DFT results

According to r2SCAN+rVV10, a surface Hf atom (bonded to 4 O and 2 F, and to Cl of the adsorbate; 1.0 Å below the adsorbate-free surface's top heavy atom) beside intact adsorbed ZrCl4 on monoclinic HfO2 with a fluorinated (001) face carrying bridging fluorine at an areal density of 7.6 nm⁻² (adsorbed at an areal density of 0.95/nm²) (remark: one of several forms of this termination; the surface is metastable, as it has a lower form) has a shortest bond length Hf-O of 1.93 Å, a longest bond length Hf-O of 2.26 Å, a shortest bond length Hf-F of 2.09 Å, a longest bond length Hf-F of 2.17 Å and a bond length Hf-Cl (to the adsorbate) of 2.66 Å.